Calculated properties

c-hafnium oxide
functional: RPBE
remark: doubtful: it includes the strain energy of another functional's geometry
structural energy difference relative to the Pca21 form: 60.93 meV/atom